formula  space group  functional  result
CuAl2Sn2P5  C2  r2SCAN+rVV10  E_f -0.4 eV atom⁻¹
CoZn  Pmma  r2SCAN  magnetization M 0.0 Bohr magnetons per atom
Cu2NiO3  C2/m  r2SCAN+U  maximum magnetic moment on an individual atom 1.65 μ_B; magnetisation μ0M 0.00 T; energy gain of the FM state over the most stable alternative spin configuration -31 meV per magnetic atom
cubic MoO  No. 214  r2SCAN  density ρ 7.99 g cm⁻³; energy relative to the most stable decomposition products 61 meV atom⁻¹; E_coh 5.76 eV atom⁻¹; electronic DOS g(EF) 0.56 per eV per atom
tetragonal HfTiMnC  No. 107  r2SCAN  maximum magnetic moment on an individual atom 2.55 μ_B; magnetisation μ0M 0.34 T; modulus of the electron spin polarization P(EF) 55 %; energy gain of the FM state over the most stable alternative spin configuration 95 meV per magnetic atom
monoclinic NaBiO2  No. 9  HSE06  calculated bandgap 2.2 eV
monoclinic ZnTiN2  No. 9  r2SCAN  magnetization M 0.0 Bohr magnetons per atom
trigonal TaSiN2H  No. 156  r2SCAN+rVV10  cell volume per atom 11 Å^3/atom